wurtzite AlN with Sr on 4.17% of the cation sites and Ti on 4.17% of the cation sites, stress-free, one quasi-random Al44Sr2Ti2N48 cell, lowest unconstrained path found for polarization reversal in 48 formula units | LDA (remark: not checked against measurements) | switching barrier: 81.9 meV per formula unit
Hf₀.₅Zr₀.₅O₂ (polar orthorhombic, No. 29) doped with Zn and W on 6.25% and 6.25% of the cation sites respectively, stress-free, one quasi-random Hf14Zr14Zn2W2O64 cell, uniform polarization reversal with oxygen crossing the cation planes, through Pbcm | r2SCAN (remark: not checked against measurements) | switching barrier: 142.8 meV per formula unit | energy of the reversed state relative to the start, with the dopants left in place: 3.3 meV per formula unit | spontaneous polarization (half the charge switched along c): 71.0 μC/cm²
Ce-substituted Pca2₁ ZrO₂, 6.25% of cation sites, (111) film at +1% biaxial strain, one quasi-random Zr30Ce2O64 cell, uniform polarization reversal through the tetragonal structure | r2SCAN (remark: not checked against measurements) | switching barrier: 27.7 meV per formula unit | energy of the reversed state relative to the start, with the dopants left in place: 0.2 meV per formula unit | spontaneous polarization (half the charge switched along c): 46.0 μC/cm²
substoichiometric polar Pca2_1 Hf₀.₅Zr₀.₅O₂ with uncompensated oxygen vacancies occupying 3.12% of the O sublattice, (111) film at 0% biaxial strain, one quasi-random Hf16Zr16O62 cell, uniform polarization reversal through the tetragonal structure | r2SCAN (remark: not checked against measurements) | switching barrier: 63.6 meV per formula unit | energy of the reversed state relative to the start, with the dopants left in place: 0.9 meV per formula unit | spontaneous polarization (half the charge switched along c): 53.8 μC/cm²
polar orthorhombic (Pca21) HfO2 with In on 6.25% of the cation sites and compensating vacancies on 1.56% of the O sites, (111) film at +2% biaxial strain, one quasi-random Hf30In2O63 cell, uniform polarization reversal through the tetragonal structure | HSE06 on r2SCAN+rVV10 geometries (remark: not checked against measurements; the tetragonal structure is distorted) | switching barrier: 49.3 meV per formula unit
polar orthorhombic (Pca21) ZrO2 with Al on 3.12% of the cation sites and V on 3.12% of the cation sites, stress-free, one quasi-random Zr30AlVO64 cell, uniform polarization reversal with the polar and spacer layers swapping roles | HSE06 on r2SCAN+rVV10 geometries (remark: not checked against measurements) | switching barrier: 19.3 meV per formula unit
wurtzite GaN with Mg on 8.33% of the cation sites and Hf on 8.33% of the cation sites, (0001) film at -2% biaxial strain, one quasi-random Ga40Mg4Hf4N48 cell, lowest unconstrained path found for polarization reversal in 48 formula units | r2SCAN+rVV10 (remark: not checked against measurements) | switching barrier: 113.7 meV per formula unit
polar orthorhombic (Pca21) HfO2 with Ce on 6.25% of the cation sites, (001) film at +1% biaxial strain, one quasi-random Hf30Ce2O64 cell, lowest unconstrained path found for polarization reversal in 32 formula units | PBEsol (remark: not checked against measurements; its saddle is one of uniform reversal) | switching barrier: 28.6 meV per formula unit
scandium-doped Hf₀.₅Zr₀.₅O₂ in the polar Pca2_1 phase, Sc on 12.5% of cation sites with compensating V_O on 3.12% of O sites, (001) film at 0% biaxial strain, one quasi-random Hf14Zr14Sc4O62 cell, uniform polarization reversal with the polar and spacer layers swapping roles | PBEsol (remark: not checked against measurements) | switching barrier: 37.0 meV per formula unit | energy of the reversed state relative to the start, with the dopants left in place: 28.7 meV per formula unit | spontaneous polarization (half the charge switched along c): 41.1 μC/cm²
strontium-doped Hf₀.₅Zr₀.₅O₂ in the polar Pca2_1 phase, Sr on 3.12% of cation sites with compensating V_O on 1.56% of O sites, (111) film at -3% biaxial strain, one quasi-random Zr16Hf15SrO63 cell, uniform polarization reversal with oxygen crossing the cation planes, through Pbcm | r2SCAN (remark: not checked against measurements) | switching barrier: 129.9 meV per formula unit | energy of the reversed state relative to the start, with the dopants left in place: -1.3 meV per formula unit | spontaneous polarization (half the charge switched along c): 64.2 μC/cm²
wurtzite-type AlN with calcium substituted on 16.7% and titanium on 16.7% of the cation sites, (0001) film at +2% biaxial strain, one quasi-random Al32Ca8Ti8N48 cell, lowest unconstrained path found for polarization reversal in 48 formula units | HSE06 on r2SCAN+rVV10 geometries (remark: not checked against measurements) | switching barrier: 40.7 meV per formula unit
Pca2₁ ZrO₂:N (3.12% anion-site substitution, 1.56% of O sites vacant for charge compensation), (001) film at +2% biaxial strain, Zr32O61N2 cell, lowest unconstrained path found for polarization reversal in 32 formula units | r2SCAN (remark: not checked against measurements; the path passes a structure below both polar states) | switching barrier: 13.0 meV per formula unit
polar orthorhombic (Pca21) Hf0.5Zr0.5O2 with Ba on 3.12% of the cation sites and compensating vacancies on 1.56% of the O sites, (001) film at +3% biaxial strain, one quasi-random Zr16Hf15BaO63 cell, lowest unconstrained path found for polarization reversal in 32 formula units | PBEsol (remark: not checked against measurements) | switching barrier: 34.5 meV per formula unit
polar orthorhombic (Pca21) ZrO2 with Ba on 6.25% of the cation sites and compensating vacancies on 3.12% of the O sites, (111) film at 0% biaxial strain, one quasi-random Zr30Ba2O62 cell, uniform polarization reversal with oxygen crossing the cation planes, through Pbcm | r2SCAN+rVV10 (remark: not checked against measurements) | switching barrier: 112.7 meV per formula unit | energy of the reversed state relative to the start, with the dopants left in place: 0.1 meV per formula unit | spontaneous polarization (half the charge switched along c): 59.7 μC/cm² | spontaneous polarization (normal to the film): 34.6 μC/cm²
wurtzite-type AlN with beryllium substituted on 16.7% and germanium on 16.7% of the cation sites, stress-free, one quasi-random Al32Be8Ge8N48 cell, uniform polarization reversal through the layered hexagonal structure | r2SCAN+rVV10 (remark: not checked against measurements) | switching barrier: 325.9 meV per formula unit | energy of the reversed state relative to the start, with the dopants left in place: -0.6 meV per formula unit | spontaneous polarization (half the charge switched along c): 140.5 μC/cm²
indium-doped ZrO₂ in the polar Pca2_1 phase, In on 6.25% of cation sites with compensating V_O on 1.56% of O sites, (111) film at 0% biaxial strain, one quasi-random Zr30In2O63 cell, lowest unconstrained path found for polarization reversal in 32 formula units | PBEsol (remark: not checked against measurements) | switching barrier: 28.0 meV per formula unit
beryllium-doped HfO₂ in the polar Pca2_1 phase, Be on 3.12% of cation sites with compensating V_O on 1.56% of O sites, (001) film at 0% biaxial strain, one quasi-random Hf31BeO63 cell, uniform polarization reversal with the polar and spacer layers swapping roles | LDA (remark: not checked against measurements) | switching barrier: 53.3 meV per formula unit | energy of the reversed state relative to the start, with the dopants left in place: -3.1 meV per formula unit | spontaneous polarization (half the charge switched along c): 50.1 μC/cm²
aluminum-doped Hf₀.₂₅Zr₀.₇₅O₂ in the polar Pca2_1 phase, Al on 6.25% of cation sites with compensating V_O on 1.56% of O sites, stress-free, one quasi-random Zr23Hf7Al2O63 cell, lowest unconstrained path found for polarization reversal in 32 formula units | HSE06 on r2SCAN+rVV10 geometries (remark: not checked against measurements) | switching barrier: 25.1 meV per formula unit
gadolinium-doped HfO₂ in the polar Pca2_1 phase, Gd on 12.5% of cation sites with compensating V_O on 3.12% of O sites, (001) film at -2% biaxial strain, one quasi-random Hf28Gd4O62 cell, uniform polarization reversal with the polar and spacer layers swapping roles | PBEsol (remark: not checked against measurements; includes an atom's hop to another site) | switching barrier: 50.6 meV per formula unit | energy of the reversed state relative to the start, with the dopants left in place: 45.1 meV per formula unit | spontaneous polarization (half the charge switched along c): 46.2 μC/cm²
w-BeO:Zn with Zn at 25% of cation sites, stress-free, one quasi-random Be36Zn12O48 cell, lowest unconstrained path found for polarization reversal in 48 formula units | LDA (remark: not checked against measurements) | switching barrier: 60.4 meV per formula unit
wurtzite-type AlN with magnesium substituted on 16.7% and zirconium on 16.7% of the cation sites, (0001) film at 0% biaxial strain, one quasi-random Al32Mg8Zr8N48 cell, lowest unconstrained path found for polarization reversal in 48 formula units | r2SCAN (remark: not checked against measurements) | switching barrier: 58.7 meV per formula unit
wurtzite-type AlN with zinc substituted on 16.7% and silicon on 16.7% of the cation sites, (0001) film at -2% biaxial strain, one quasi-random Al32Zn8Si8N48 cell, lowest unconstrained path found for polarization reversal in 48 formula units | PBEsol (remark: not checked against measurements) | switching barrier: 94.8 meV per formula unit
yttrium-doped HfO₂ in the polar Pca2_1 phase, Y on 6.25% of cation sites with compensating V_O on 1.56% of O sites, (111) film at +2% biaxial strain, one quasi-random Hf30Y2O63 cell, uniform polarization reversal with oxygen crossing the cation planes, through Pbcm | HSE06 on r2SCAN+rVV10 geometries (remark: not checked against measurements) | switching barrier: 202.0 meV per formula unit
scandium-doped HfO₂ in the polar Pca2_1 phase, Sc on 6.25% of cation sites with compensating V_O on 1.56% of O sites, (111) film at +1% biaxial strain, one quasi-random Hf30Sc2O63 cell, uniform polarization reversal with the polar and spacer layers swapping roles | r2SCAN+rVV10 (remark: not checked against measurements; another path to the same state is lower) | switching barrier: 92.9 meV per formula unit